Simulation summary

Crystal	Symmetry	Theory	Permittivity at 633 nm (ε1)	Permittivity at 633 nm (ε2)
Sr<sub>2</sub>Au<sub>4</sub>In<sub>2</sub>Al	I4/mmm	r2SCAN	-12	11
ScAu<sub>5</sub>Zn<sub>6</sub>	Immm	r2SCAN	-15	31
Co<sub>3</sub>Si	Fm-3m	r2SCAN	12	22
WCrIr6	P-6m2	r2SCAN	14	35
Sr2Ag2In	P4/mbm	r2SCAN	-7.9	13
LaAu<sub>5</sub>Zn	I-4m2	r2SCAN	-8.6	20
TaCoAl	P-62m	r2SCAN	7.8	31
Pt<sub>6</sub>Cu<sub>5</sub>Au	Immm	r2SCAN	-12	18
Y<sub>3</sub>HfAl<sub>8</sub>	R3m	r2SCAN	5.3	37
VFeRh2	P4/mmm	r2SCAN	8.0	49
La<sub>3</sub>Al<sub>2</sub>Ge<sub>2</sub>	C2/m	r2SCAN	5.2	19
Ti3NbPd2	P4/mmm	r2SCAN	-7.8	17
Mg<sub>6</sub>AuSn	P4/mmm	r2SCAN	-19	21
La<sub>2</sub>Rh<sub>4</sub>InGa<sub>3</sub>	P-4m2	r2SCAN	-0.81	19
SrAu4Ga8Si	P4mm	r2SCAN	-4.3	22
EuRuGe	P4/nmm	r2SCAN	1.1	14